Calculated properties

a free-standing (112) film of 8 cation layers cut from tetragonal (P42/nmc) HfO2 (indexed on a 3.6 × 3.6 × 5.2 Å cell, with 1 HCl taken up on each face per 36 Å² cell) was studied in one-shot HSE06 on r2SCAN+rVV10 orbitals and geometries (remark: not checked against measurements; it may have no barrier to the lower form; sensitive to the arrangement of H; only metastable), where its ΔIP vs. bare film (bulk VBM reference, mean of both surfaces) equals 2.60 eV. a free-standing (110) slab of polar orthorhombic (Pca21) ZrO2 with 8 cation layers (polar axis [001], NH3-covered surfaces (3 NH3/37 Å² each)) was studied in one-shot HSE06 on r2SCAN+rVV10 orbitals and geometries (remark: not checked against measurements; some molecules are loosely bound and turn easily; sensitive to the arrangement of H), where its ΔIP vs. bare film (bulk VBM reference, mean of both surfaces) equals -0.67 eV. Within one-shot HSE06 on r2SCAN+rVV10 orbitals and geometries, a free-standing (111) slab of polar orthorhombic (Pca21) Hf0.5Zr0.5O2 with 5 cation layers (spontaneous polarization along c, Hf/Zr/Hf/Zr plane sequence, 2 H2O/45 Å² adsorbed on each face, 1 H⁺/45 Å² shifted from the + face to the − face) (remark: not checked against measurements; sensitive to the arrangement of H) is found to have a ΔIP vs. bare film (bulk VBM reference, mean of both surfaces) of -1.08 eV.